Calculations on Ge replacing Ga (Ge(Ga)) (site 2 of 2) in Ga3In4Sb7 (I-4m2) (1/6 substitution) with DFT (PBEsol) yield an energy of substitution of 0.85 eV.
With DFT (PBEsol), we obtain for the (010) facet of SnPd2P (Pnma) (t_film = 9.2 Å) a specific surface energy of 1.14 J/m^2.
Calculations on Ag replacing Pt (Ag(Pt)) in PtMg2SrSi (I4mm) (1/5 substitution) with HSE03 yield an average DOS within approximately ±0.4 eV of the Fermi level of 0.343 states/eV per atom.
Calculations on a 2D sheet of Mo2SeTe3 (C2/m) (2 monolayers) with rMS-RPBEl yield an electron affinity χ of 3.91 eV.
With HSE06 hybrid DFT, we obtain for a neutral Br-on-Cl antisite defect (Br(Cl)) in a sheet of ZrBrCl (supercell size: 36 atoms) a calculated largest gap near EF of 1.475 eV and a calculated HOMO-LUMO gap of 1.475 eV.
Calculations on Ti replacing Cu (Ti(Cu)) in triclinic WCuO4 (1/4 substitution) with DFT (PBEsol) (remark: not the ground state) yield a lattice parameter a of 4.632 Å, a cell length b of 4.900 Å, a c-axis lattice parameter of 5.736 Å, a mean dopant–neighbour distance over the 4 closest atoms of 1.923 Å and a ΔV/V (per-atom volumes) of -1.897 %.
Calculations on a sheet of CoCl3 (R-3) (2 layers) with rev-vdW-DF2 yield a directionally averaged hole effective mass (harmonic mean) of 2.939 mₑ.
Calculations on the neutral Ni vacancy (V(Ni)) (site 1 of 4) in Ni9TaSb2 (P4/mmm) (48-atom host supercell, chemical potentials taken from the elemental phases) with r2SCAN meta-GGA yield a defect formation energy of 2.03 eV.